Calculated properties

| Crystal | System | Theory | Remark | Binding energy (positive if bound) relative to interstitial H 5.8 Å into the amorphous InGaZnO4 (Fermi level at the VBM of amorphous InGaZnO4) [eV] | Binding energy (positive if bound) relative to interstitial H 5.8 Å into the amorphous InGaZnO4 (Fermi level at mid-gap of amorphous InGaZnO4) [eV] | Binding energy (positive if bound) relative to interstitial H 5.8 Å into the amorphous InGaZnO4 (Fermi level at the CBM of amorphous InGaZnO4) [eV] |
|---|---|---|---|---|---|---|
| O-site C with added H close to the a-HfO2/a-InGaZnO4 interface | 6.7 Å into the a-InGaZnO4 from interface 1 | r2SCAN | one site in one model; includes a wider rearrangement of the stack; an unsure charge correction; the passivant doesn't stay bonded at the defect; a nearby site is lower; a lower state of another sort isn't counted; not checked against measurements | -1.42 | -1.42 | -1.42 |